{"compound": "HfZr3Pb2As2", "space_group": "P3m1", "method": "PBEsol", "lowest ω_opt(Γ) (< 0 if imaginary) [cm-1]": 54.00}
{"compound": "NiCO5", "space_group": "P1", "system": "90° spin spiral", "method": "HSE06", "remark": "doubtful: the run may have ended in a false, metastable or unconverged electronic or spin state", "energy relative to the FM-initialized state [meV per Ni atom]": 6.826}